Computed values

With RPBE ΔSCF on r2SCAN+rVV10 geometries, we obtain for an O atom (bonded to 3 Ta of the surface) of reacted acetic acid (split into C2H3O (on Ta), O (on Ta) and H (on Ta)) on bare θ-TaN(0001), ending in Ta (coverage 1.12 per nm²) (remark: not checked against measurements; the surface is metastable, as it has a lower form; other products may be lower) a BE(O 1s) + Φ(adsorbate-free surface) − BE(O 1s, O bonded to C in AcOH gas) of -2.60 eV.
Calculations on the aqueous cleavage of the Zn-S bond of Zn(OH)(H2O)2-SH (a cluster model of ZnS) by HBr (3 further explicit waters, etchant at 1 mol/L, its parts already together, direct path with no adduct) with ωB97M-V/C-PCM//B3LYP-D4 (remark: this method missed its lab check; includes the metal's uptake of water; the metal may hold too few waters) yield a ΔGRC relative to isolated reactants (T = 25 °C) of -72.7 kJ mol⁻¹, an activation free energy with respect to the isolated reactants at 25 °C (Zn–Br formation with Zn–S scission) of -36.7 kJ mol⁻¹ and a relative Gibbs energy of the post-reaction complex (25 °C, separated reactants as zero) of -48.6 kJ mol⁻¹.
With r2SCAN, we obtain for cleavage fracture on (10-11) planes in bismuth (Bi) [R-3m] (A7 crystal structure, cut where the interlayer distance is 2.01 Å) (remark: not checked against measurements) an ideal work of separation W_sep to create two unrelaxed surfaces of 1.224 J m⁻², a critical cleavage stress σc for rigid separation of 6.81 GPa, a separation δ at maximum traction of 0.8 Å and an ideal work of separation per severed bond (no relaxation) of 0.50 eV.
With PBEsol on r2SCAN geometries, we obtain for Li at the Al position in Al1 Ir1 [Pm-3m] (remark: not checked against measurements; may not be converged with the cell's size) a heat of solution of lithium (references: bulk Li and bulk Al) of -0.06 eV.
Calculations on the reaction MoF4* → MoF3* + F* on Si-terminated Mo3Si(110) precovered with 17.7 Si per nm² (1.35 nm² cell) with harmonic transition-state theory on rev-vdW-DF2 (remark: this method missed its lab check on clean surfaces' barriers; an adsorbed state may be short-lived; the surface itself rearranges; the search may have missed a lower arrangement of the layer; no saddle, as the path falls straight to the products) yield a log10(k_rev/s⁻¹) at 300 °C, per site at unit coverages of 0.5.
With r2SCAN, we obtain for an O atom (bonded to 3 In; 3.10 Å from the defect) at an O vacancy (charge +2; the missing O was bonded to 2 In and 2 Zn; nearest metals Zn at 2.2 Å, In at 2.5 Å, Zn at 2.6 Å, In at 2.7 Å and Zn at 3.6 Å) in amorphous In-Ga-Zn oxide (In:Ga:Zn = 3:1:1) (remark: such values missed their lab check; a learned potential made the glass) a ¹⁷O quadrupolar coupling constant C_Q of 5.46 MHz and an EFG tensor asymmetry of 0.51.
Calculations on the gas-phase ion-pair formation e⁻ + YCl2(NHtBu) → YCl2⁻ + NHtBu⁺ (rearranged) + e⁻ with r2SCAN-D4//ωB97X-D3(BJ) (remark: not checked against measurements) yield a 0 K thermochemical limit for the reaction of 7.79 eV.
Calculations on a surface Mo atom (bonded to 10 Mo, and to 2 C and Ru of the adsorbate; 0.1 Å above the adsorbate-free surface's top heavy atom) beside intact adsorbed Ru(EtCp)2 on bare Mo(110) (coverage 0.89 per nm²) with r2SCAN+rVV10 (remark: partly dissociated, with a bond stretched by over 18%) yield a d_min(Mo–Mo) of 2.69 Å, a longest Mo–Mo bond length of 3.18 Å, a length of the shortest molybdenum–carbon bond to the adsorbate of 2.23 Å, a maximum bond length r_max(Mo–C_ads) of 2.52 Å and a bond length between surface Mo and adsorbate Ru of 2.53 Å.
Calculations on Ge (Fd-3m) doped with 0.781 at.% substitutional Ti (3.4×10²⁰ cm⁻³) (periodically repeated neutral dopants, lattice constants fixed at the undoped r2SCAN values, no SOC, L-point conduction band edge) with LAK on r2SCAN geometries (remark: not checked against measurements) yield an energy shift on doping of the lowest component of the split conduction band minimum of 0.015 eV, a spectral weight of the lowest level formed by splitting of the conduction band edge Ec of 83 %, a doping-induced shift of the second-lowest level of the split conduction band edge of 0.138 eV and a CB-edge spectral weight in the 2nd-lowest split level of 11 %.
Calculations on the reaction Ta-N + HCl → Ta-Cl + H-N of one molecule with one Ta-N bond in amorphous-phase Ta3N5 (attack on the Ta of one TaN5 unit, at a 1.94 Å bond selected for a low-lying product, leaving N shared by 3 Ta at 100° and 102° to that bond) with r2SCAN+rVV10 (remark: this method missed its lab check on reaction energies; a learned potential made the glass; other bonds change too; the search is unsure in glasses with a metal; the molecule falls apart with no barrier; the attacked bond doesn't fully break) yield a Gibbs free energy of reaction at 25 °C with each gas at 1 bar of -0.55 eV, a Gibbs free energy of reaction at 400 °C with each gas at 1 bar of 0.06 eV and a Gibbs free energy of reaction at 900 °C with each gas at 1 bar of 0.83 eV.
With r2SCAN, we obtain for an O atom (bonded to 1 In and 2 Ga at 1.86 to 2.20 Å) in amorphous In-Ga-Zn oxide (In:Ga:Zn = 2:3:1) (defect-free, quenched sample 6) (remark: such values missed their lab check; a learned potential made the glass) a ¹⁷O quadrupolar coupling constant C_Q of 5.84 MHz and an EFG tensor asymmetry of 0.36.
With HSE06 on r2SCAN geometries, we obtain for a Zn atom (bonded to 4 O; to 5 O without the defect; 2.62 Å from the defect) at an O vacancy with one H 2.1 Å away (charge -1; as H on metal; the missing O was bonded to 2 In and 2 Zn; the metals nearest to the vacant site are In at 1.4 Å, Zn at 2.2 Å, Zn at 2.6 Å, Zn at 2.7 Å and In at 2.7 Å) in amorphous InGaZnO_x (In/Ga/Zn molar ratio 5/1/6) (remark: such values missed their lab check; a learned potential made the glass; the structure isn't a minimum in HSE06; it may ionize in a larger cell; metals trap two of the electrons, and in HSE06 such forms are almost never as stable as charge +1) a C_Q(⁶⁷Zn) of 36.2 MHz.
With CCSD(T)//ωB97X-D3(BJ), we obtain for the gas-phase ligand exchange via proton transfer Al(CH3)2Cl + CH3C(O)OH → Al(CH3C(O)O)(CH3)2 + HCl (remark: the same calculation in ωB97M-V missed its lab check on activation energies) an activation enthalpy ΔH‡ at 298 K for the singlet pathway from isolated reactants of -20.9 kJ mol⁻¹.
Calculations on the tetragonal polymorph of HfO2 (P42/nmc) with 6.25% of its cation sites taken by Sr and 6.25% by W (stress-free, Hf28Sr2W2O64 SQS supercell, one configuration) with LDA (remark: the same calculation in r2SCAN+rVV10 missed its lab check; the tetragonal cell is distorted, and is tetragonal only on average) yield an E − E_Pca2_1 of 5.7 meV per formula unit.
With HSE06 on r2SCAN geometries, we obtain for orthorhombic Pmc2₁ MgZnO2 with Ga at 2.6×10²¹ cm⁻³ on 12.5% of Zn sites (ordered alloy, periodically repeated neutral dopants, lattice constants fixed at the undoped r2SCAN values, no SOC) (remark: this method missed its lab check) a shift of the absorption onset to higher energy on filling the rigid bands of the undoped host with as many electrons of 1.617 eV, a rigid-band conductivity effective mass of the pure host at the same free-electron density of 0.575 m0 and a ħω_p (unscreened, undoped host in the RBA, equal electron density) of 2.52 eV.
With r2SCAN, we obtain for a complex of an O monovacancy and H at an interstitial site in cubic yttrium oxide [Ia-3] (charge -1, C1 symmetry, local vibrational mode: the highest of 3) a fractional contribution of the defect's hydrogen atom to the kinetic energy of the mode of 0.98 and an angle of the mode eigenvector to a ⟨111⟩ axis at the defect's hydrogen atom of 15 °.
With r2SCAN with half a core hole, we obtain for an O atom (neighbours In at 2.11 Å (which has 5 O), In at 2.25 Å (6 O), In at 2.30 Å (5 O), In at 2.34 Å (6 O); 2.25 Å from the defect) at an O vacancy (charge +2; the missing O was bonded to 4 In; nearest metals In at 2.3 Å, In at 2.7 Å, In at 2.7 Å, In at 2.8 Å and In at 3.4 Å) in amorphous In-Zn oxide (In:Zn = 5:1) (1 eV broadening, energy scale calibrated to ZnO's measured peak) (remark: not checked against measurements; a learned potential made the glass) a σ_peak (O K-edge absorption, 1st of 2 peaks) of 1.39 Mb and an O K-edge XANES peak height (absolute cross section, 2nd of 2 peaks) of 0.88 Mb.
Calculations on a complex of N at the O position and Y at the Zr position in HZO (HfZrO4) [Pc] (polar orthorhombic phase, Hf and Zr in alternate (001) planes, charge +1, spin 1/2, on the O site with 2 Hf and 1 Zr at a mean 2.11 Å, about C1 symmetry, nucleus: O with 2 Zr at 2.04 to 2.12 Å and 1 Hf at 2.20 Å, 2.61 Å from the atom with the most spin) with r2SCAN on HSE06 geometries (remark: in a test radical the isotropic part was over 25% off the all-electron value) yield a ¹⁷O isotropic hyperfine coupling constant of -8.07 MHz and an anisotropic part b of the ¹⁷O hyperfine interaction (A∥ = a_iso + 2b) of -5.57 MHz.
With r2SCAN with HSE06 band edges, we obtain for P at an interstitial site in Al3 As4 In1 [P-43m] (ordered compound, μi set to the pure elements) (remark: a lower state may be missing; not checked against measurements) a midgap formation energy of 2.89 eV and a defect charge state q (EF at midgap) of 1 e.
With LDA + Kubo-Greenwood on PBEsol geometries, we obtain for randomly distributed F_Si substitutional defects in nickel disilicide (NiSi2) [Fm-3m] (c = 5.8/100 per lattice site, or 9% relative to Si sites only, static ions, directional average) (remark: many defects may have changed form on relaxing; not fully relaxed) a residual electrical resistivity of 130 μΩ-cm and a residual electrical resistivity normalized by defect concentration of 22 μΩ cm per % of sites.
With HSE06 on r2SCAN geometries, we obtain for an O atom (bonded to 3 Ga; 3.20 Å from the defect) at interstitial H (charge +1; as a hydroxyl; nearest metals Ga at 2.4 Å, Ga at 2.4 Å, Ga at 2.5 Å, Ga at 2.9 Å and Zn at 3.1 Å) in amorphous Ga-Zn mixed oxide with a molar Ga-to-Zn ratio of 5:1 (remark: such values missed their lab check; a learned potential made the glass) a ¹⁷O quadrupolar coupling constant C_Q of 5.93 MHz.
With RPBE//rev-vdW-DF2, we obtain for the reaction Ru(chd)(CO)3* → Ru(CO)3* + chd* on Al-terminated RuAl(100) precovered with 4.3 C2H5 per nm² (1.61 nm² cell, chd: 1,3-cyclohexadiene) (remark: any barrier to entering the layer is left out) a saddle-point energy with respect to the gaseous reactant of 2.68 eV.
With r2SCAN+rVV10, we obtain for CO on clean GaP(110) (molecular adsorption, coverage 0.80 nm⁻²) a net charge of the adsorbed species by Bader partitioning of -0.02 e and an adsorbate-induced shift of the vacuum level of -0.22 eV.
With HSE06, we obtain for K at an interstitial site in ceria (CeO2) [Fm-3m] (remark: r2SCAN misplaces the host's 4f levels; a lower state may be missing; the host's gap may be too narrow; this method missed its lab check) a transition level ε(0/1+) measured from the VBM of 2.94 eV and a transition level ε(0/1+) measured down from the CBM of 0.69 eV.